{"compound": "full-Heusler Co2FeGa", "method": "r2SCAN+DMFT at 600 K with a fixed double counting, paramagnetic, with an assumed rate for phonons", "ρ_DMFT(600 K) [uOhm cm]": 201, "paramagnetic-state thermoelectric power at 600 K from dynamical mean-field theory [μV K⁻¹]": -18}